| compound | space group | theory | V/N [Å^3/atom] |
|---|---|---|---|
| GeSi4C | Cm, no. 8 | DFT-PBEsol | 16.6 |